Computed values

Cu$_{2}$Cd(CN)$_{4}$ (C2/m, monoclinic) by r²SCAN → theoretical density 3.09 g/cm³, energy relative to competing phases 315 meV per atom, cohesive energy (E$_{coh}$) 5.01 eV atom⁻¹
Co$_{4}$O$_{3}$(PO$_{4}$)$_{2}$ (P$\bar{1}$, triclinic) by r2SCAN+U → formation energy from the elements -1.70 eV atom⁻¹
Ni-Pd-Cu compound NiPd$_{4}$Cu$_{3}$ (Im$\bar{3}$m, cubic), no spin by r²SCAN → formation energy from the elements -0.06 eV atom⁻¹
AlNiBO4 (Imma, #74) by r2SCAN+U → formation energy from the elements -2.31 eV atom⁻¹
thallium tungsten oxide Tl$_{2}$WO$_{4}$ (Fdd2, orthorhombic) by PBE → formation energy from the elements -1.66 eV atom⁻¹; vs observed: Tl2WO4 (phase not stated): formation enthalpy -1159 kJ/mol (298 K)
LiB$_{3}$O$_{5}$ (C2, monoclinic) by r²SCAN → theoretical density 2.35 g/cm³, cohesive energy (E$_{coh}$) 6.35 eV atom⁻¹; vs observed: LiB3O5 (orthorhombic, Pna21): density 2.48 g/cm³
chromium iron germanide Cr$_{2}$Fe$_{3}$Ge$_{2}$ (R3m, rhombohedral) by PBE → highest magnetic moment on any atom 1.52 μB, saturation magnetisation μ_0M_s 0.27 T, abs(P(E$_{F}$)) 100 %
Na2MgThO4 (P2/m) by r²SCAN → calculated E$_{g}$ 3.80 eV
copper aluminum chromium selenide Cu$_{7}$Al$_{7}$Cr$_{6}$Se$_{20}$ (C2, monoclinic) by r2SCAN+rVV10 → volume 22.1 Å^3/atom
Ca-Au-Pb compound CaAuPb (Pnma, orthorhombic) by r²SCAN → total magnetic moment per atom 0.00 μB per atom
TiMnB (Pnma) by r²SCAN → volume 10.9 Å^3/atom
BiBO$_{3}$ (R$\bar{3}$c, rhombohedral) by HSE06 → calculated E$_{g}$ 3.71 eV